According to r²SCAN, rhombohedral Ba2LiMg3 (R-3m, #166) has a mass per unit volume of 2.84 g/cc, a ΔE vs. competing phases of 18 meV atom⁻¹, an atomization energy per atom of 1.85 eV/atom and a total DOS at the Fermi energy of 1.00 per eV per atom. At the GGA-PBEsol level, cubic RuTi3 (Fm-3m, #225) shows a mass per unit volume of 6.75 g/cc and a total DOS at the Fermi energy of 1.38 per eV per atom. At the r²SCAN level, monoclinic K7Rb3S5 (C2, #5) shows an atomic volume of 35 Å³ per atom. At the GGA-PBE level, double perovskite HfLa2MgO6 shows a calculated electronic band gap of 4.4 eV. At the r2SCAN+rVV10 level, tetragonal Au2LaPd5 (P4/mmm, #123) shows an atomic volume of 17 Å³ per atom. According to GGA-PBE, hexagonal CrN2Nb (P-6m2, #187) has a formation enthalpy of -0.7 eV/atom. At the r²SCAN level, orthorhombic CrH8Th (Amm2, #38) shows a ΔE vs. competing phases of 49 meV atom⁻¹ and a total DOS at the Fermi energy of 0.05 per eV per atom. At the r²SCAN level, cubic C3Nb4 (Pm-3m, #221) shows a bulk modulus B of 279 GPa.